| crystal | case | functional | remark | quadrupole coupling C_Q of ¹⁷O [MHz] |
|---|---|---|---|---|
| amorphous ternary oxide containing indium and zinc in a mole ratio of 2 to 1 | O atom (bonded to 2 In and 2 Zn; 2.68 Å from the defect) at interstitial H (charge +1; as a hydroxyl; nearest metals Zn at 2.4 Å, In at 2.5 Å, In at 2.6 Å, In at 2.7 Å and Zn at 2.8 Å) | HSE06 on r²SCAN geometries | such values missed their lab check; a learned potential made the glass | -1.66 |
| amorphous ternary oxide containing gallium and zinc in a mole ratio of 2 to 1 | O atom (bonded to 2 Ga and 1 Zn; 2.89 Å from the defect) at an O vacancy (charge 0; the missing O was bonded to 2 Ga and 1 Zn; nearest metals Ga at 1.5 Å, Ga at 1.6 Å, Zn at 2.4 Å, Zn at 3.1 Å and Ga at 3.2 Å) | LAK on r²SCAN geometries | such values missed their lab check; a learned potential made the glass | 4.68 |